Y2Pt3PdGa2 [P3m1] | DFT-LDA | density of states N(E) averaged over approximately E$_F$ ± 0.2 eV: 0.482 states/eV per atom